DFT results

PBEsol predicts that Ag3CoAl4 (space group P4/mmm) has an electronic DOS in a window of about ±0.2 eV centered on the Fermi energy of 0.374 states/eV per atom, a near-E_F spin polarization of -12.87 % and a largest atomic spin magnetic moment of 0.547 Bohr magnetons.
LAK predicts that LiTlZrF6 (space group P312) (+1.5% equibiaxial strain in (0001)) has a theoretical E_g (direct) of 5.973 eV.
HSE06 predicts that AgTlSe2O8 (space group C2/m) has an effective mass of electrons of 0.43 m_e.
AM05 gives HfCd (space group P4/nmm) a volume of 20.7 A^3/atom.
PBEsol predicts that CsNaMoCl6 (space group P312) has a volume of 33.2 A^3/atom.
PBEsol predicts that WMoRhAg (space group Pmmm) has an electronic DOS in a window of about ±0.2 eV centered on the Fermi energy of 0.925 states/eV per atom, a mean Fermi speed of 3.497 10⁵ m/s, a VRH shear modulus G of 103.6 GPa, a modulus of elasticity (Hill average) of 274.4 GPa, an isotropically averaged Drude plasma energy of 5.639 eV and an orientation-averaged ρλ product of 7.373 10⁻¹⁶ Ω m².
r²SCAN predicts that Fr2NaInF6 (space group Fm-3m) has a minimum optical phonon frequency ω_min at the Γ point (imaginary modes negative) of 60.85 cm^-1.
vdW-DF2 predicts that VAgGa (space group P4/nmm) has an electronic DOS in a window of about ±0.2 eV centered on the Fermi energy of 0.518 states/eV per atom.
r²SCAN predicts that LaY3O6 (space group Cm) has a volume of 14.3 A^3/atom.
r²SCAN predicts that BaAgO2 (space group P4/mmm) has an a-axis length of 4.273 angstrom, a c-axis length of 3.666 angstrom, a theoretical density of 6.878 g cm⁻³ and a mean nearest-neighbor separation of 2.306 angstrom.
HSE06 predicts that In2C3N6 (space group C2/m) (uniaxial strain ∥ [100]: -1.5%) has a theoretical E_g (direct) of 2.995 eV.
r²SCAN gives Cd2Sn2AsP2Sb (space group C2) (remark: doubtful: the gap is so narrow that the bands may be inverted) a harmonic average of the effective mass of holes over crystal directions of 0.063 m_e.
HSE06 gives InGa3P3As (space group R3m) (-0.5% equibiaxial strain in (0001)) a theoretical E_g (direct) of 1.174 eV, a strain energy of 0.605 meV/atom and an avg. in-plane stress (+ = tension) of -0.876 GPa.
DD-RSH-CAM gives Ga4TeSe5 (space group P1) a theoretical band gap of 1.79 eV.
r²SCAN+rVV10 gives CoMo3 (space group Immm) (uniaxial strain ∥ [001]: +0.5%) a net spin moment of 0.54 μB per atom.
r²SCAN gives half-Heusler YNiBi (space group F-43m) (at p = 8 GPa) a theoretical E_g (direct) of 1.292 eV.
GFN1-xTB (tight binding) predicts that B7P2As3Sb2 (space group R3m) has a harmonic average of the effective mass of holes over crystal directions of 0.221 m_e.
vdW-DF predicts that K3H2F (space group I4/mmm) (remark: without LO-TO splitting) has a highest optical phonon frequency at Γ of 742 cm^-1.
OFR2 predicts that WRuIr2 (space group Cmcm) has an electronic DOS in a window of about ±0.2 eV centered on the Fermi energy of 0.411 states/eV per atom.
PET-MAD-S 1.6 (machine-learned potential) gives In3Ga2AsBi4 (space group R3m) a c44 of 18.34 GPa, an isotropic Poisson ratio (VRH) of 0.279, a longitudinal wave velocity of the polycrystalline aggregate of 3.147 km s⁻¹, a polycrystalline transverse sound velocity of 1.743 km s⁻¹ and a θ_D from elastic constants of 178.9 K.
PBEsol predicts that Mg6S5 (space group C2/m) (remark: without LO-TO splitting) has a highest optical phonon frequency at Γ of 353 cm^-1.
PBEsol predicts that IrCu4Al3 (space group P3m1) has a c33 of 255.6 GPa, a c44 of 40.98 GPa, an isotropic Poisson ratio (VRH) of 0.343, a longitudinal wave velocity of the polycrystalline aggregate of 5.114 km s⁻¹, a polycrystalline transverse sound velocity of 2.502 km s⁻¹ and a θ_D from elastic constants of 353.8 K.
PBEsol gives Ba2MgCdZn2Se6 (space group C2/m) a minimum optical phonon frequency ω_min at the Γ point (imaginary modes negative) of 37.74 cm^-1, a mean clamped-ion dielectric constant of 7.097 and a long-wavelength refractive index n_∞ averaged over polarisation directions of 2.664.
r²SCAN gives In2SSe2 (space group Imm2) a θ_D from elastic constants of 178.6 K.